Calculated properties

* FeS [No. 129], nanosheet, 4-layer: PBE+D3(BJ) (remark: doubtful) avg. NN distance rNN 2.159 Å, thickness excluding van der Waals radii 17.16 Å, mean interlayer spacing ⟨d⟩ 4.904 Å